{"compound": "Ag2HgGeTeS3", "space_group": "Cm", "method": "r2SCAN+rVV10", "phonon band centre [1/cm]": 155, "θD (from mean phonon frequency) [K]": 297, "largest gap in the vibrational density of states (VDOS) [1/cm]": 55, "zero-point energy correction [meV atom⁻¹]": 28.8, "cv at 298 K [kJ/(kg K)]": 0.262}
{"compound": "PdAu15", "space_group": "P-6m2", "method": "r2SCAN", "Pd-projected mean phonon frequency [1/cm]": 115, "Au-projected mean phonon frequency [1/cm]": 84}
{"compound": "Tl3AsO4", "space_group": "P63", "method": "r2SCAN", "Tl-projected mean phonon frequency [1/cm]": 55, "As-projected mean phonon frequency [1/cm]": 311, "O-projected mean phonon frequency [1/cm]": 401}
{"compound": "perovskite KCuF3", "space_group": "I4/mcm", "method": "r2SCAN", "K-projected mean phonon frequency [1/cm]": 124, "Cu-projected mean phonon frequency [1/cm]": 222, "F-projected mean phonon frequency [1/cm]": 253}
{"compound": "LaGeS3", "space_group": "P21/c", "method": "r2SCAN", "La-projected mean phonon frequency [1/cm]": 95, "Ge-projected mean phonon frequency [1/cm]": 217, "S-projected mean phonon frequency [1/cm]": 225}
{"compound": "TlCuZrSe3", "space_group": "Cmcm", "method": "r2SCAN", "Tl-projected mean phonon frequency [1/cm]": 38, "Cu-projected mean phonon frequency [1/cm]": 124, "Zr-projected mean phonon frequency [1/cm]": 133, "Se-projected mean phonon frequency [1/cm]": 143}
{"compound": "Au2SbS2", "space_group": "C2/m", "method": "r2SCAN+rVV10", "Au-projected mean phonon frequency [1/cm]": 73, "Sb-projected mean phonon frequency [1/cm]": 107, "S-projected mean phonon frequency [1/cm]": 284}
{"compound": "Dy3NiGaS7", "space_group": "P63", "method": "r2SCAN", "Dy-projected mean phonon frequency [1/cm]": 100, "Ni-projected mean phonon frequency [1/cm]": 153, "Ga-projected mean phonon frequency [1/cm]": 192, "S-projected mean phonon frequency [1/cm]": 247}
{"compound": "LiBa2B5O10", "space_group": "P21/m", "method": "r2SCAN", "Li-projected mean phonon frequency [1/cm]": 473, "Ba-projected mean phonon frequency [1/cm]": 97, "B-projected mean phonon frequency [1/cm]": 890, "O-projected mean phonon frequency [1/cm]": 535}
{"compound": "TiGeO4", "space_group": "Cmmm", "method": "r2SCAN", "Ti-projected mean phonon frequency [1/cm]": 305, "Ge-projected mean phonon frequency [1/cm]": 266, "O-projected mean phonon frequency [1/cm]": 483}
{"compound": "ThMn12-type TiBe12", "method": "r2SCAN", "Ti-projected mean phonon frequency [1/cm]": 260, "Be-projected mean phonon frequency [1/cm]": 517}
{"compound": "CdIn2S4", "space_group": "Fd-3m", "method": "r2SCAN", "Cd-projected mean phonon frequency [1/cm]": 100, "In-projected mean phonon frequency [1/cm]": 117, "S-projected mean phonon frequency [1/cm]": 243}
{"compound": "Ba2InO3F", "space_group": "P4/nmm", "method": "r2SCAN", "Ba-projected mean phonon frequency [1/cm]": 101, "In-projected mean phonon frequency [1/cm]": 184, "O-projected mean phonon frequency [1/cm]": 340, "F-projected mean phonon frequency [1/cm]": 155}
{"compound": "double perovskite Sr2CoTeO6", "method": "r2SCAN+U", "Sr-projected mean phonon frequency [1/cm]": 133, "Co-projected mean phonon frequency [1/cm]": 203, "Te-projected mean phonon frequency [1/cm]": 266, "O-projected mean phonon frequency [1/cm]": 409}
{"compound": "rock-salt PbSe", "method": "r2SCAN+rVV10", "Pb-projected mean phonon frequency [1/cm]": 58, "Se-projected mean phonon frequency [1/cm]": 107}
{"compound": "Sr2Bi2Se5", "space_group": "P-3m1", "method": "r2SCAN+rVV10", "Sr-projected mean phonon frequency [1/cm]": 122, "Bi-projected mean phonon frequency [1/cm]": 71, "Se-projected mean phonon frequency [1/cm]": 122}
{"compound": "LaAgO2", "space_group": "P63/mmc", "method": "r2SCAN", "Ag-projected mean phonon frequency [1/cm]": 102, "La-projected mean phonon frequency [1/cm]": 130, "O-projected mean phonon frequency [1/cm]": 370}
{"compound": "BaCaSn", "space_group": "Pnma", "method": "r2SCAN", "Ba-projected mean phonon frequency [1/cm]": 67, "Ca-projected mean phonon frequency [1/cm]": 149, "Sn-projected mean phonon frequency [1/cm]": 87}
{"compound": "CuIn2PS2", "space_group": "I-4m2", "method": "r2SCAN", "Cu-projected mean phonon frequency [1/cm]": 101, "In-projected mean phonon frequency [1/cm]": 122, "P-projected mean phonon frequency [1/cm]": 300, "S-projected mean phonon frequency [1/cm]": 254}
{"compound": "SrLaAgTe2Se", "space_group": "Cmcm", "method": "r2SCAN+rVV10", "Ag-projected mean phonon frequency [1/cm]": 84, "Sr-projected mean phonon frequency [1/cm]": 88, "La-projected mean phonon frequency [1/cm]": 105, "Te-projected mean phonon frequency [1/cm]": 96, "Se-projected mean phonon frequency [1/cm]": 130}
{"compound": "Sc2HfS5", "space_group": "Cmcm", "method": "r2SCAN", "Sc-projected mean phonon frequency [1/cm]": 211, "Hf-projected mean phonon frequency [1/cm]": 112, "S-projected mean phonon frequency [1/cm]": 233}
{"compound": "Li2CdSiO4", "space_group": "Pmn21", "method": "r2SCAN", "Li-projected mean phonon frequency [1/cm]": 432, "Cd-projected mean phonon frequency [1/cm]": 124, "Si-projected mean phonon frequency [1/cm]": 577, "O-projected mean phonon frequency [1/cm]": 480}
{"compound": "ZrF4", "space_group": "P21/c", "method": "r2SCAN", "Zr-projected mean phonon frequency [1/cm]": 251, "F-projected mean phonon frequency [1/cm]": 320}
{"compound": "PbMnO(BO3)", "space_group": "Pnma", "method": "r2SCAN+U", "Pb-projected mean phonon frequency [1/cm]": 82, "Mn-projected mean phonon frequency [1/cm]": 283, "B-projected mean phonon frequency [1/cm]": 875, "O-projected mean phonon frequency [1/cm]": 468}